formula, theory, remark, result
Fm-3m Au(111) on Pm-3m ScPd3(111), r²SCAN+rVV10, -, interface separation energy 3.16 J m⁻²; shortest interatomic distance across the interface 2.82 angstrom; contact potential across the interface 0.886 eV
fcc Co(111) on orthorhombic InGaN2(010) [wurtzite (10-10)], r²SCAN+rVV10, this method failed a lab check: work of separation, interface separation energy 2.51 J m⁻²